DFT results

the gas-phase protolysis Ru(Me-amd)2(CO)2 + HN(CH3)2 → Ru(N(CH3)2)(Me-amd)(CO)2 + HMe-amd, HMe-amd: N,N'-dimethylacetamidine, Me-amd: N,N'-dimethylacetamidinate; ωB97X-V; length of the newly formed Ru–N bond in the first product: 1.94 angstrom; Mayer bond order of the new Ru-N bond in the first product: 0.82; partial atomic charge (Hirshfeld) on Ru in product 1: 0.42 e